When Fe3Ni4Pd (Pmma) is calculated with r²SCAN, the Js is 1.50 T and the spin polarisation at the Fermi level is -41 %.
When BaSrCa14 (Amm2) is calculated with r²SCAN, the Js is 0.029 T and the spin polarisation at the Fermi level is 2 %.
When AgF6NaRh (P4_2nm) is calculated with r²SCAN, the Js is 0.092 T and the spin polarisation at the Fermi level is -100 %.
We ran r2SCAN+U on SrMgCoF6 (P-31c) and found that its Js is 0.28 T.
When FeSi3Ta4 (I4/mcm) is calculated with r²SCAN, the Js is 0.24 T and the spin polarisation at the Fermi level is -24 %.
We ran r²SCAN on MoNi5Pt6 (Cmmm) and found that its Js is 0.30 T and its spin polarisation at the Fermi level is -53 %.
When AlCr5 (Cmmm) is calculated with r²SCAN, the Js is 0.44 T.
When Np6PuN12 (R-3) is calculated with r²SCAN, the Js is 0.63 T and the spin polarisation at the Fermi level is 100 %.